Simulation summary

Task: estimate the DD-r2SCANH result for the neutral S_Se defect in Sn3HfS6Se2 (#12) (supercell of 24 atoms).
Answer: calculated largest gap near EF 1.506 eV and calculated ε(lowest unoccupied) − ε(highest occupied) 1.506 eV

Q: What does MACE-MPA-0 (machine-learned potential) give for the (110) surface plane of L10 NiFe (thickness t = 7.0 Å)?
A: The surface energy γ is 2.57 J/m^2.

Q: What does HSE06 give for the (010) surface plane of Cu4Ru2La3 (#12) (thickness t = 4.2 Å)?
A: The workfunction is 3.09 eV.

Q: What does PBEsol give for MgPb2Sn2Te5 (Cm) (remark: doubtful: the gap is so narrow that the bands may be inverted)?
A: The directional harmonic mean hole mass ⟨1/mh*⟩⁻¹ is 0.090 mₑ.

Task: estimate the r2SCAN+D3(BJ) result for the neutral V_Ir defect in InCu2IrSc4 (#166) (supercell of 32 atoms).
Answer: average DOS within approximately ±0.4 eV of the Fermi level 0.658 states/eV per atom

Q: What does MACE-MPA-0 (machine-learned potential) give for ZnAg6O8 (#225)?
A: The volume per atom is 16.2 Å³/atom.

Task: estimate the HISS result for Nb2N3 (#62).
Answer: average DOS within approximately ±0.4 eV of the Fermi level 0.166 states/eV per atom

Task: estimate the revTPSS result for IrRu3S8 (#148).
Answer: calculated electronic band gap 0.00 eV